Simulation summary

At the PET-OMat-S (machine-learned potential) level, Zr4PbGe (Imma, no. 74) shows a volume of 22.1 Å³ per atom.
According to GGA-PBEsol, ordered Sc0.5Al0.5N (Pmn21, no. 31) has a theoretical smallest direct gap of 2.578 eV.
At the HSE level, TiPtCuIn (F-43m, no. 216) (lattice fixed to that of TiNiCuIn) shows a density of states within about 0.2 eV of the Fermi level of 0.174 states/eV per atom and a mean Fermi velocity of 3.264 10⁵ m/s.
According to SevenNet-0 (machine-learned potential), BiSbS2O6F2 (Pm) (remark: doubtful: the cell and its end members may not have kept one structure) has an energy of mixing from BiSO3F and SbSO3F in the P21/m structure of 5.697 meV/atom.